{"compound": "BaSrZr2O6", "space_group": "I-42m", "method": "rigid-ion Morse (force field)", "lowest q = 0 optical phonon frequency ν_opt (minus sign if imaginary) [1/cm]": 27.77}
{"compound": "orthorhombic InGaAl2Sb4", "space_group": "Pmm2, orthorhombic", "system": "at 1 GPa", "method": "DFT-PBEsol", "lowest q = 0 optical phonon frequency ν_opt (minus sign if imaginary) [1/cm]": 38.90}
{"compound": "trigonal W2Mo2S5Se3", "space_group": "P3m1, trigonal", "system": "+1.2% biaxial strain in the (0001) plane", "method": "PET-MAD-S 1.6+D3(BJ) (machine-learned potential)", "lowest q = 0 optical phonon frequency ν_opt (minus sign if imaginary) [1/cm]": 13.40}
{"compound": "1T-platinum diselenide", "space_group": "P-3m1, trigonal", "system": "-2.25% biaxial strain in the (0001) plane, other dimensions held", "method": "DFT (LDA)", "lowest q = 0 optical phonon frequency ν_opt (minus sign if imaginary) [1/cm]": 173.2}
{"compound": "CdI2-type hafnium disulfide", "system": "-1.5% biaxial strain in the (0001) plane", "method": "PBE+D3(BJ)", "lowest q = 0 optical phonon frequency ν_opt (minus sign if imaginary) [1/cm]": 153.5, "direction-averaged optical dielectric constant": 9.586, "direction-averaged n(0)": 3.096, "experiment": "unstrained HfS2 (CdI2 type, P-3m1): electronic permittivity = 6.2 (in the basal plane, 298 K, infrared reflectance); unstrained HfS2 (P-3m1): refractive index = 2.49"}
{"compound": "Sr2HfPbO6", "space_group": "P4/mmm", "method": "DFT-PBE", "lowest q = 0 optical phonon frequency ν_opt (minus sign if imaginary) [1/cm]": -82.67}
{"compound": "rhombohedral HgZnTe2", "space_group": "R3m, rhombohedral", "method": "DFT-PBEsol", "lowest q = 0 optical phonon frequency ν_opt (minus sign if imaginary) [1/cm]": 26.79}
{"compound": "defect chalcopyrite zinc gallium telluride", "method": "DFT-PBEsol", "lowest q = 0 optical phonon frequency ν_opt (minus sign if imaginary) [1/cm]": 57.52}
{"compound": "hexagonal titanium", "space_group": "P6/mmm, hexagonal", "system": "+1% biaxial strain in the (10-10) plane", "method": "PET-OMAD-S (machine-learned potential)", "lowest q = 0 optical phonon frequency ν_opt (minus sign if imaginary) [1/cm]": 95.73}
{"compound": "fluorite-type cobalt disilicide", "method": "DFT-r2SCAN", "lowest q = 0 optical phonon frequency ν_opt (minus sign if imaginary) [1/cm]": 339.2}
{"compound": "Hf3Si3N8", "space_group": "R-3m", "method": "PET-OMat-S (machine-learned potential)", "lowest q = 0 optical phonon frequency ν_opt (minus sign if imaginary) [1/cm]": -85.94}
{"compound": "PbGeC2", "space_group": "P-4m2", "method": "PBE+D3", "lowest q = 0 optical phonon frequency ν_opt (minus sign if imaginary) [1/cm]": 140.4}
{"compound": "Li2TaSbO6", "space_group": "R3", "system": "+4.5% shear strain between [0001] and [11-20]", "method": "DFT-PBEsol", "lowest q = 0 optical phonon frequency ν_opt (minus sign if imaginary) [1/cm]": 159.6, "direction-averaged optical dielectric constant": 4.647, "direction-averaged n(0)": 2.156}
{"compound": "trigonal PbSiC2", "space_group": "P3m1, trigonal", "method": "DFT (LDA)", "lowest q = 0 optical phonon frequency ν_opt (minus sign if imaginary) [1/cm]": 139.0}
{"compound": "rhombohedral MgAl2S2Se2", "space_group": "R-3m, rhombohedral", "system": "-0.8% biaxial strain in the (0001) plane", "method": "MACE-MPA-0+D3(BJ) (machine-learned potential)", "lowest q = 0 optical phonon frequency ν_opt (minus sign if imaginary) [1/cm]": 44.84}
{"compound": "hcp copper", "method": "PET-MAD-S 1.6 (machine-learned potential)", "lowest q = 0 optical phonon frequency ν_opt (minus sign if imaginary) [1/cm]": 110.1}